Simulation summary

Calculations on MnFe2ZnN (space group P4/mmm) with PET-OMat-S (machine-learned potential) yield a ΔHf of -0.19 eV/atom.
With MACE-MPA-0 (machine-learned potential), we obtain for Rb3NbSe3Te (space group R3m) a C44 of 11.04 GPa, a Poisson's ratio νH in the Hill approximation of 0.352, a polycrystalline longitudinal sound velocity of 2.415 km s⁻¹, an aggregate shear-wave velocity VS of 1.153 km s⁻¹ and a θD from the mean sound velocity of 114.1 K.
With mBEEF, we obtain for PMCA Cu2ZnSnS4 a calculated band gap Eg of 0.20 eV.
Calculations on Mg3N2 (space group R-3c) (+0.5% uniaxial strain along [0001]) with DFT-PBEsol (remark: without LO-TO splitting) yield a highest optical phonon frequency at Γ of 552 cm^-1.
With PET-OMat-S (machine-learned potential), we obtain for Re3Si4 (space group I4/mmm) a K0 of 245 GPa.
Calculations on RbKPdBr4 (space group Pmmm) with PBEsol+DMFT yield a maximum long-time d-shell magnetic moment in the paramagnetic phase of 0.019 Bohr magnetons and a maximum equal-time d-shell moment of 0.799 Bohr magnetons.
With rVV10, we obtain for CaSnCl4 (space group C2/m) (on the lattice of CaSnBr4) a calculated band gap Eg of 2.92 eV.
With HSE12s, we obtain for AgIn2AsSe2 (space group I-4m2) a calculated band gap Eg of 0.67 eV.
With r²SCAN+SOC, we obtain for Ti3Ru (space group Fm-3m) a calculated band gap Eg of 0.00 eV.
Calculations on Y2RuSi (space group Amm2) with PET-OMAD-S (machine-learned potential) (remark: without LO-TO splitting) yield a highest optical phonon frequency at Γ of 342 cm^-1.
Calculations on In2TaNbO8 (space group P2) (+1.5% biaxial strain in the (010) plane) with DFT-HSE06 yield a calculated minimum direct band gap of 5.017 eV.
Calculations on β-HfMo2O8 (space group C2/c) (+2% biaxial strain in the (001) plane, other dimensions held) with B3PW91 yield a calculated band gap Eg of 4.56 eV.
Calculations on La2SeO5 (space group Aem2) (at 8 GPa) with DFT-r2SCAN (remark: without LO-TO splitting) yield a highest optical phonon frequency at Γ of 844 cm^-1.
With TASK, we obtain for Ca2VO3 (space group C2/m) a max. atomic spin moment ms of 2.625 Bohr magnetons.
Calculations on IrPdSi (space group F-43m) with SOGGA (remark: without LO-TO splitting) yield a highest optical phonon frequency at Γ of 379 cm^-1.
Calculations on antifluorite Mg2C (-1.5% biaxial strain in the (001) plane) with DFT-HSE06 yield a mean atomic volume of 12.8 Å3/atom.